In the lab, FePd3 (Cu3Au type, Pm-3m) at ambient pressure shows an ordered moment of 2.73 μB (for Fe, 300 K, neutron diffraction and magnetization). DFT (PBEsol) predicts that L12 FePd3 (Pm-3m) (at 7.5 GPa) has a density of electronic states g(E) within roughly 0.2 eV on either side of the Fermi level of 0.930 states/eV per atom, an average electron speed at the Fermi level of 2.977 10⁵ m/s, a spin polarization near the Fermi level of -49.09 % and a maximum site-projected spin moment of 3.290 Bohr magnetons.
DFT (r2SCAN) gives Cs2BaMnBr6 (P-3m1) a maximum site-projected spin moment of 4.626 Bohr magnetons.